Within r²SCAN, Mg9HgAl4Se16 (C2) is found to have a magnetic moment per atom of 0.00 μB/atom.
antiperovskite La₃SnN was studied in r²SCAN+rVV10, where its bulk modulus K equals 77 GPa.
Cd₁₅Ga₁₆SnO₁₆N₁₆ (P1) was studied in HSE06, where its ΔEf equals -0.78 eV per atom.
Within r²SCAN, the W-Ni compound WNi₂ (Immm) (nonmagnetic calculation) is found to have a calculated density of 13.77 g/cm^3, a cohesion energy of 5.79 eV per atom and an electronic DOS g(EF) of 0.581 per eV per atom.
Within r²SCAN, tin tantalum oxide (SnTa₄O₁₁) (P2/c) is found to have a magnetic moment per atom of 0.00 μB/atom.
yttrium copper antimonide (Y₅Cu₄Sb₃) (P3̄m1) was studied in r²SCAN, where its calculated density equals 6.13 g/cm^3, its E_hull (compound itself excluded from the hull) equals 55 meV atom⁻¹, its cohesion energy equals 4.42 eV per atom and its electronic DOS g(EF) equals 0.54 per eV per atom.
BiSb₃O₄(AsO₄)₄ (P1) was studied in HSE06, where its calculated minimum direct band gap equals 3.30 eV and its calculated fundamental gap including spin–orbit effects equals 3.30 eV.
silver manganese thorium fluoride (Ag₈Mn₇ThF₄₈) (P1̄) was studied in r²SCAN+U, where its volume equals 13.2 Å³/atom.
Within HSEsol, BeIn₁₅As₁₅Se (Cm) is found to have a ΔEf of -0.35 eV per atom.
Within HSE06, tulameenite (FePt₂Cu) is found to have a calculated Eg of 0.00 eV.
The (100) face of calcium magnesium nitride (Ca₅Mg₄N₆) (P2₁/c) was studied in r²SCAN, where its surface energy σ equals 0.70 J/m^2.
The (511) face of calcium magnesium fluoride (Ca₃Mg₅F₁₆) (P2₁/c) was studied in r²SCAN+rVV10, where its surface energy σ equals 0.82 J/m^2.
Within r²SCAN, manganese rhodium antimonide (Mn₂Rh₂Sb) (P4̄m2) is found to have a ΔEf of -0.40 eV per atom.
the Sc-Os-Al compound ScOs₅Al₇ (I4mm) was studied in r²SCAN, where its calculated density equals 10.65 g/cm^3, its E_hull (compound itself excluded from the hull) equals 28 meV atom⁻¹, its cohesion energy equals 5.94 eV per atom and its electronic DOS g(EF) equals 0.41 per eV per atom.
rubidium ferrate(VI) (Pnma) was studied in r²SCAN+U, where its ΔEf equals -1.40 eV per atom.
strontium bismuth fluoride (Sr₄Bi₃F₁₇) (R3̄) was studied in HSE06, where its calculated minimum direct band gap equals 6.44 eV.